Calculated properties

Within rev-vdW-DF2, the reaction SiBrN(CH3)2* → N(CH3)2* + SiBr* on Si-terminated TaSi2(10-12) is found to have a N-Si distance in the transition state (breaking bond) of 2.50 Å, a magnitude of the transition state's imaginary frequency (rigid slab) of 100 cm-1, a net Bader charge on the adsorbate in the transition state of -0.83 e and a zero-point correction to the forward barrier of -0.04 eV. the reaction SiCl2N(C(CH3)(NCH3))(CH3)* → Me-amd* + SiCl2* on Co/Si-terminated CoSi(100) (Me-amd: N,N'-dimethylacetamidinate) was studied in rev-vdW-DF2, where its N-Si distance in the transition state (breaking bond) equals 2.41 Å, its magnitude of the transition state's imaginary frequency (rigid slab) equals 113 cm-1, its net Bader charge on the adsorbate in the transition state equals -0.44 e and its zero-point correction to the forward barrier equals -0.02 eV. Within rev-vdW-DF2, the elementary step *SiH3N(C(CH3)(NCH(CH3)2))(CH(CH3)2) → *SiH3 + *iPr-amd on the Si termination of NiSi2(111) (iPr-amd: N,N'-diisopropylacetamidinate) is found to have a N-Si distance in the transition state (breaking bond) of 1.99 Å, a magnitude of the transition state's imaginary frequency (rigid slab) of 155 cm-1, a net Bader charge on the adsorbate in the transition state of -0.40 e and a zero-point correction to the forward barrier of -0.01 eV. Within rev-vdW-DF2, the reaction SiN* → N* + Si* on Si-terminated PtSi(011) (axes b < a < c) (remark: the surface itself rearranges) is found to have a N-Si distance in the transition state (breaking bond) of 2.40 Å, a magnitude of the transition state's imaginary frequency (rigid slab) of 101 cm-1, a net Bader charge on the adsorbate in the transition state of -1.15 e and a zero-point correction to the forward barrier of -0.03 eV. the reaction SiN(CH3)2* → N(CH3)2* + Si* on Si-terminated C54-TiSi2(111) was studied in rev-vdW-DF2 (remark: the surface itself rearranges), where its N-Si distance in the transition state (breaking bond) equals 2.53 Å, its magnitude of the transition state's imaginary frequency (rigid slab) equals 54 cm-1, its net Bader charge on the adsorbate in the transition state equals -0.77 e and its zero-point correction to the forward barrier equals -0.02 eV. Within rev-vdW-DF2, the splitting of SiCl2N(CH3)2* into N(CH3)2* and SiCl2* on the tetragonal MoSi2(112) surface with silicon as the outermost layer is found to have a N-Si distance in the transition state (breaking bond) of 2.61 Å, a magnitude of the transition state's imaginary frequency (rigid slab) of 48 cm-1, a net Bader charge on the adsorbate in the transition state of -0.75 e and a zero-point correction to the forward barrier of -0.05 eV. the reaction Si(CH3)2(N(CH3)2)* → N(CH3)2* + Si(CH3)2* on Mo(110) was studied in rev-vdW-DF2, where its N-Si distance in the transition state (breaking bond) equals 2.69 Å, its magnitude of the transition state's imaginary frequency (rigid slab) equals 153 cm-1, its net Bader charge on the adsorbate in the transition state equals -0.59 e and its zero-point correction to the forward barrier equals -0.08 eV. Within rev-vdW-DF2, SiHN(C(CH3)(NCH3))(CH3)_ad → Me-amd_ad + SiH_ad at the Si-terminated (011) surface of MnP-structured RhSi (b < a < c) (Me-amd: N,N'-dimethylacetamidinate) (remark: the saddle has no imaginary mode on a rigid slab) is found to have a N-Si distance in the transition state (breaking bond) of 2.11 Å, a net Bader charge on the adsorbate in the transition state of -0.08 e and a zero-point correction to the forward barrier of -0.04 eV. Within rev-vdW-DF2, SiN* → N* + Si* on Ni-terminated δ-Ni2Si(100) (b < a < c setting) is found to have a N-Si distance in the transition state (breaking bond) of 2.44 Å, a magnitude of the transition state's imaginary frequency (rigid slab) of 123 cm-1, a net Bader charge on the adsorbate in the transition state of -0.96 e and a zero-point correction to the forward barrier of -0.03 eV.